{"formula": "RuCo2Al3(110) surface", "sg": "P4/mmm, no. 123", "case": "d_slab = 4.1 Å", "xc": "HSE12", "computed band gap [eV]": 0.00}
{"formula": "ScAu8Ga2", "sg": "C2/m, no. 12", "xc": "DFT (PBEsol)", "computed band gap [eV]": 0.00}
{"formula": "CrBr2", "sg": "P42/mnm", "xc": "GW (G₀W₀@r²SCAN)", "computed band gap [eV]": 2.54}
{"formula": "Rb2NiAs2(100) surface", "sg": "Cmcm, no. 63", "case": "d_slab = 13.5 Å", "xc": "BEEF-vdW", "computed band gap [eV]": 0.00}
{"formula": "Cr2MnZnF8(100) surface", "sg": "C2/m, no. 12", "case": "d_slab = 10.2 Å", "xc": "HISS", "remark": "not the ground state", "computed band gap [eV]": 1.94}
{"formula": "L10 AuCu", "sg": "P4/mmm", "xc": "HSE06 hybrid DFT", "computed band gap [eV]": 0.00}
{"formula": "Ba2CaSeO6(110) surface", "sg": "Fm-3m, no. 225", "case": "d_slab = 5.8 Å", "xc": "HISS+SOC", "computed band gap [eV]": 3.77}
{"formula": "MgYRh(001) surface", "sg": "Pnma, no. 62", "case": "d_slab = 12.7 Å", "xc": "HSE06 hybrid DFT", "computed band gap [eV]": 0.00}
{"formula": "Pb5S4Se(110) surface", "sg": "I4/m, no. 87", "case": "d_slab = 13.3 Å", "xc": "HSE06 hybrid DFT", "computed band gap [eV]": 1.77}
{"formula": "CsRbScAgF6", "sg": "R3, no. 146", "xc": "DFT (PBEsol)", "computed band gap [eV]": 3.29}
{"formula": "InCrO2(11-20) surface", "sg": "R-3m, no. 166", "case": "d_slab = 9.0 Å", "xc": "HSE06 hybrid DFT", "computed band gap [eV]": 0.31}
{"formula": "YbOBr", "sg": "P4/nmm, no. 129", "case": "two-dimensional (2D) nanosheet, thickness of 3 layers", "xc": "HSE06+D3(BJ)", "computed band gap [eV]": 0.00}
{"formula": "Mg4Sc3Ag", "sg": "P4/mmm, no. 123", "xc": "DFT (PBEsol)", "computed band gap [eV]": 0.00}
{"formula": "Pb5S2I6", "sg": "C2/m, no. 12", "case": "two-dimensional (2D) nanosheet, thickness of 3 layers", "xc": "HSE12s", "computed band gap [eV]": 2.48, "experiment": "bulk Pb5S2I6 (C2/m): optical gap 2.0 eV (single crystal, 298 K, approximate value, reflectance)"}
{"formula": "Sc4HfRu(110) surface", "sg": "P4/mmm, no. 123", "case": "d_slab = 4.5 Å", "xc": "HSE06 hybrid DFT", "computed band gap [eV]": 0.00}
{"formula": "RbLiGeF6", "sg": "P312, no. 149", "xc": "HSE06 hybrid DFT", "computed band gap [eV]": 8.68}
{"formula": "IrAsTe", "sg": "P21/c", "case": "(001) surface, 12.4 Å film", "xc": "GW (G₀W₀@r²SCAN)", "computed band gap [eV]": 0.66}
{"formula": "Pd2Si(100) surface", "sg": "P4/nmm, no. 129", "case": "d_slab = 9.3 Å", "xc": "HSE06 hybrid DFT", "computed band gap [eV]": 0.00, "experiment": "bulk Pd2Si (P-62m): band gap 0 eV (a metal, no gap)"}
{"formula": "MgY2Sc", "sg": "P4/mmm, no. 123", "xc": "optPBE-vdW", "computed band gap [eV]": 0.00}
{"formula": "BaIn2Te4(100) surface", "sg": "P4/nbm, no. 125", "case": "d_slab = 12.7 Å", "xc": "HSE06 hybrid DFT", "computed band gap [eV]": 1.95}
{"formula": "Ca4Ru4B3C", "sg": "I4mm, no. 107", "xc": "DFT (PBEsol)", "computed band gap [eV]": 0.00}
{"formula": "La3Rh2CuIn3(10-10) surface", "sg": "P-62m, no. 189", "case": "d_slab = 19.5 Å", "xc": "vdW-DF2", "computed band gap [eV]": 0.00}
{"formula": "Au4Sn2Bi3(010) surface", "sg": "C2/m, no. 12", "case": "d_slab = 4.2 Å", "xc": "r2SCAN meta-GGA", "computed band gap [eV]": 0.00}
{"formula": "MgPd8", "sg": "I4/mmm", "xc": "SCAN+rVV10", "computed band gap [eV]": 0.00}
{"formula": "Mg2Ir3Sb(10-10) surface", "sg": "P-3m1, no. 164", "case": "d_slab = 15.3 Å", "xc": "rev-vdW-DF2", "computed band gap [eV]": 0.00}
{"formula": "AlB2PAs2(100) surface", "sg": "Imm2, no. 44", "case": "d_slab = 7.0 Å", "xc": "HSE12s", "computed band gap [eV]": 1.28}
{"formula": "Hf2PtSe3Te3", "sg": "Cm, no. 8", "xc": "vdW-DF2", "computed band gap [eV]": 0.32}
{"formula": "Mg8Bi(001) surface", "sg": "I4/mmm, no. 139", "case": "d_slab = 8.9 Å", "xc": "HSE06 hybrid DFT", "computed band gap [eV]": 0.00}
{"formula": "GaAl2As3(11-20) surface", "sg": "P3m1, no. 156", "case": "d_slab = 6.0 Å", "xc": "DFT (PBEsol)", "computed band gap [eV]": 0.21}
{"formula": "Zr6PtPd(100) surface", "sg": "I4/mmm, no. 139", "case": "d_slab = 4.7 Å", "xc": "HSE12s", "computed band gap [eV]": 0.00}
{"formula": "SnZnO2", "sg": "Pm", "xc": "vdW-DF2", "computed band gap [eV]": 1.32}
{"formula": "InGaBP3", "sg": "Cm, no. 8", "xc": "HSE06 hybrid DFT", "computed band gap [eV]": 1.18}